tetragonal Pd12Y3Ca [P4/mmm] was studied in r²SCAN, where its unscreened plasma energy of free electrons equals 4.25 eV, its least unscreened plasma energy over polarisations equals 4.13 eV, its lowest plasmon equals 9.34 eV, its sunlight absorbed by an opaque piece equals 51 %, its daylight through a 10 nm film equals 23 % and its width of hyperbolic range equals 0.00 eV.